Calculated properties

With DFT (r2SCAN), we obtain for substitutional Si on the Ga site at the As-terminated ErAs(001)/GaAs(001) interface (sheet concentration of 0.78×10¹⁴ atoms/cm²) (remark: a nearly equal site gives another shift; the reference site may not be converged; an idealized interface; this method failed its lab check on Si and Ge) a segregation energy (from the interior of GaAs) of -0.67 eV.
Calculations on Cu_i at the In0.5Al0.5As/In0.5Ga0.5As(001) heterointerface (sheet concentration of 1.44×10¹⁴ atoms/cm²) with hybrid DFT (HSE06) yield a segregation energy (from the interior of In0.5Ga0.5As) of 0.10 eV, a segregation energy (from the interior of In0.5Al0.5As) of -0.01 eV and a partition energy (inside In0.5Al0.5As less inside In0.5Ga0.5As) of 0.11 eV.
With hybrid DFT (HSE06), we obtain for phosphorus occupying Ge or Si lattice sites at the interface of germanium on (001)-oriented silicon (sheet concentration of 1.69×10¹⁴ atoms/cm²) a segregation energy (from the interior of Si) of 0.03 eV, a segregation energy (from the interior of Ge) of -0.28 eV and a partition energy (inside Ge less inside Si) of 0.31 eV.
With hybrid DFT (HSE06), we obtain for Fe substituting for Al or Ga at the AlN/GaN(0001) interface (sheet concentration of 2.85×10¹⁴ atoms/cm²) a segregation energy (from the interior of GaN) of -0.08 eV, a segregation energy (from the interior of AlN) of 0.00 eV, a partition energy (inside AlN less inside GaN) of -0.08 eV and a shift of the band offsets (AlN less GaN) of -0.07 eV.
With hybrid DFT (HSE06), we obtain for Ga in place of Si at the interface of C49-TiSi2(021) on Si(110) (1.19×10¹⁴ per cm²) (remark: the contact is strongly strained; the reference site may not be converged; an idealized interface; the same calculation in r2SCAN failed its lab check) a segregation energy (from the interior of Si) of -1.21 eV, a segregation energy (from the interior of C49-TiSi2) of -0.28 eV and a partition energy (inside C49-TiSi2 less inside Si) of -0.92 eV.
With DFT (r2SCAN), we obtain for N in place of Si at the interface of C49-TiSi2(021) on Si(110) (0.6×10¹⁴ per cm²) (remark: another sort of site lies lower; the contact is strongly strained; the reference site may not be converged; an idealized interface; this method failed its lab check) a segregation energy (from the interior of Si) of -1.82 eV and a segregation energy (from the interior of C49-TiSi2) of -1.66 eV.
With DFT (r2SCAN), we obtain for carbon occupying the arsenic site at the boundary between the AlAs layer and the underlying GaAs(001) (sheet concentration of 0.78×10¹⁴ atoms/cm²) a segregation energy (from the interior of GaAs) of -0.53 eV and a segregation energy (from the interior of AlAs) of -0.15 eV.
With DFT (r2SCAN), we obtain for carbon occupying the arsenic site at the boundary between the Al0.25Ga0.75As layer and the underlying GaAs(001) (sheet concentration of 1.56×10¹⁴ atoms/cm²) a segregation energy (from the interior of GaAs) of -0.12 eV, a segregation energy (from the interior of Al0.25Ga0.75As) of -0.04 eV and a partition energy (inside Al0.25Ga0.75As less inside GaAs) of -0.08 eV.